First-principles data

Fe3NiSb7As (Pm) / AM05 (remark: doubtful: it includes the strain energy of another functional's geometry) / alloy formation enthalpy from the P2/m parent compounds Fe3NiSb8 and Fe3NiAs8: 20.20 meV/atom